First-principles data

gaseous GeH2(OMe)2⁻, doublet, anion of: dimethoxygermane by ωB97X-D3(BJ) (remark: the ion is at best metastable) => Hirshfeld spin population per methoxide ligand 0.18